PBEsol+D3 gives Rb3SbO4 (space group Imm2, orthorhombic) (at the lattice parameters of Cs3SbO4) an effective mass of electrons of 0.45 m₀.

TASK predicts that Sb4N6Se (space group Pnnm, orthorhombic) has an effective mass of electrons of 0.38 m₀.

SOGGA11 gives CI3F3Ge (space group C2/m, monoclinic) an effective mass of electrons of 1.16 m₀.

HSE06+D3 predicts that β-gallium monosulfide (ε_[11-20] = -0.75%, uniaxial) has an effective mass of electrons of 0.50 m₀.

r²SCAN predicts that K2Na2PoS (space group P4/nmm) has an effective mass of electrons of 0.24 m₀.

r²SCAN predicts that ordered Cs3Ta0.5Nb0.5S4 (space group P-43m, cubic) has an effective mass of electrons of 0.97 m₀.

DFT-LDA gives elemental nitrogen (space group P-1, triclinic) (ε_[010] = -1.5%, uniaxial) an effective mass of electrons of 1.34 m₀.

SCAN gives krypton (space group Fm-3m, cubic) (biaxially strained by +3% in the (111) plane) an effective mass of electrons of 0.54 m₀. Measurements on unstrained Kr (solid, Fm-3m) find an electron mass of 0.5 m_e (from Wannier series of methyl iodide impurity, impurity absorption spectra).